crystal, symmetry, case, functional, remark, result
SrPdH2, R-3m, -, RPA@r2SCAN, -, E_form -0.5 eV per atom
Cu2PS4, I-42m, +2.4% biaxial strain in the (001) plane, SevenNet-l3i5 (machine-learned potential), -, strain energy per atom 1.739 meV/atom; mean in-plane normal stress in the tension-positive convention 0.620 GPa
GaAl2PAs2, I-4m2, "+3.6% biaxial strain in the (001) plane, other dimensions held", GGA-PBEsol, -, average nearest-neighbor distance 2.475 angstrom; distance from arsenic to the closest atom in its first coordination shell 2.501 angstrom; distance from arsenic to the furthest atom in its first coordination sphere 2.506 angstrom
ZnHgC4N4Se3S, P1, -, TASK, -, average electron effective mass 3.29 m₀
ScZn2Al, P4/mmm, -, PET-OMat-S (machine-learned potential), without LO-TO splitting, top zone-centre optical mode 289 cm-1
hexagonal GaTe, -, +5.4% shear strain between [11-20] and [1-100], LDA, -, DOS near EF (about ±0.2 eV) 0.015 states/eV per atom; strain energy per atom 7.807 meV/atom; σ_shear 1.584 GPa
ordered Cd0.5Hg0.25Zn0.25Se, P3m1, -, PET-MAD-S 1.6+D3(BJ) (machine-learned potential), without LO-TO splitting, top zone-centre optical mode 223 cm-1
CsC2, I4/mmm, -, rev-vdW-DF2, -, DOS near EF (about ±0.2 eV) 0.798 states/eV per atom; mean Fermi velocity ⟨vF⟩ 2.934 10⁵ m/s